Relaxed structures from a DFT study of the aqueous cleavage of the Si-H bond of SiH2(NH2)-H (a cluster model of hydrogen-rich nitride or polysilazane) by HF2⁻; 3 further explicit waters

They can include metastable forms and fragments. Learned potentials proposed many of the starting structures.

The reactants' complex (2 F, 12 H, 1 N, 3 O and 1 Si atoms, charge -1, singlet), relaxed in B3LYP-D4 in a continuum of water:
19
pbc="F F F"
N 0.485 -0.809 1.215
Si 1.895 -1.472 0.301
H 1.792 -2.945 0.355
F -1.779 -1.081 -0.065
F 0.391 1.789 1.287
O -2.244 1.361 0.984
O 0.728 2.002 -1.334
O -0.932 -0.078 -2.295
H 0.418 -1.187 2.167
H 0.512 0.265 1.3
H 1.779 -0.962 -1.076
H 3.117 -0.987 0.972
H -0.447 -1.011 0.723
H -2.176 0.458 0.593
H -1.3 1.612 1.128
H 0.149 1.29 -1.685
H 0.614 1.952 -0.351
H -1.3 -0.482 -1.457
H -1.7 0.287 -2.758

The products' complex (2 F, 12 H, 1 N, 3 O and 1 Si atoms, charge -1, singlet), relaxed in B3LYP-D4 in a continuum of water:
19
pbc="F F F"
N -0.798 1.388 -1.352
Si -1.258 -0.309 -1.4
H -1.046 -1.84 2.289
F -2.769 0.043 -0.589
F 0.289 -0.693 -2.221
O 0.566 1.928 1.001
O 2.503 -1.283 -0.736
O 1.724 -0.4 1.812
H -1.566 2.057 -1.306
H -0.89 -1.894 3.034
H -0.846 -1.193 -0.277
H -1.988 -0.892 -2.561
H 0.051 1.731 0.159
H -0.123 1.692 -2.053
H -0.092 2.269 1.625
H 1.716 -1.076 -1.283
H 2.245 -1.002 0.171
H 1.009 -0.974 2.128
H 1.272 0.447 1.56

An intermediate (2 F, 12 H, 1 N, 3 O and 1 Si atoms, charge -1, singlet), relaxed in B3LYP-D4 in a continuum of water:
19
pbc="F F F"
N -1.069 1.162 -2.098
Si -0.706 -0.821 -1.803
H -1.424 -1.111 -3.067
F -0.357 -2.512 -1.483
F 1.156 0.051 1.514
O 1.149 0.335 4.083
O 0.338 2.17 0.293
O 1.16 -2.5 0.924
H -0.649 1.684 -1.309
H -2.068 1.389 -2.125
H -1.481 -0.683 -0.547
H 0.734 -0.473 -1.857
H -0.658 1.523 -2.964
H 1.138 0.211 3.091
H 0.499 -0.299 4.419
H 0.642 1.343 0.771
H -0.205 2.647 0.937
H 0.651 -2.59 0.098
H 1.15 -1.525 1.125

An intermediate (2 F, 12 H, 1 N, 3 O and 1 Si atoms, charge -1, singlet), relaxed in B3LYP-D4 in a continuum of water:
19
pbc="F F F"
N 0.624 -1.466 -0.445
Si -0.506 -0.183 -1.566
H 0.126 -0.818 -2.808
F -3.203 -0.017 0.92
F 0.879 0.937 -1.439
O 2.512 1.24 0.727
O -1.036 0.534 0.105
O 0.455 0.24 2.399
H 1.554 -1.106 -0.214
H 0.175 -1.717 0.44
H -1.622 -1.22 -1.444
H -1.33 0.871 -2.307
H 0.759 -2.336 -0.967
H 1.896 0.924 1.422
H 1.969 1.184 -0.088
H -2.248 0.226 0.54
H -0.978 1.501 0.072
H -0.136 0.332 1.609
H 0.109 0.874 3.045

An intermediate (2 F, 12 H, 1 N, 3 O and 1 Si atoms, charge -1, singlet), relaxed in B3LYP-D4 in a continuum of water:
19
pbc="F F F"
N -1.298 0.07 -0.737
Si -0.22 -1.628 -1.117
H 0.011 -1.115 -2.543
F -0.512 -1.952 0.622
F 1.194 -0.674 -0.568
O 0.027 2.291 1.547
O 1.793 1.91 -0.623
O -0.002 -0.287 2.634
H -0.81 0.76 -0.157
H -2.171 -0.154 -0.254
H 0.641 -2.883 -1.235
H -1.554 -2.301 -1.463
H 0.664 2.237 0.802
H -1.552 0.539 -1.61
H 0.042 1.391 1.946
H 1.449 2.293 -1.443
H 1.583 0.947 -0.684
H -0.149 -0.915 1.886
H 0.864 -0.529 2.997

An intermediate (2 F, 12 H, 1 N, 3 O and 1 Si atoms, charge -1, singlet), relaxed in B3LYP-D4 in a continuum of water:
19
pbc="F F F"
N -0.925 0.946 1.968
Si 0.267 -0.617 1.645
H 0.782 0.484 -1.771
F -0.013 -1.08 3.2
F 1.299 -1.964 1.368
O -1.15 -0.721 -2.819
O 2.192 -1.607 -1.397
O -0.6 2.239 -0.66
H -1.892 0.688 2.189
H -0.6 1.561 2.721
H 1.363 0.347 1.427
H -0.706 -1.073 0.634
H -0.367 -0.251 -2.396
H -0.944 1.508 1.096
H -0.88 -1.651 -2.848
H 1.647 -0.782 -1.559
H 1.978 -1.849 -0.479
H -1.408 2.29 -1.193
H -0.042 1.533 -1.123
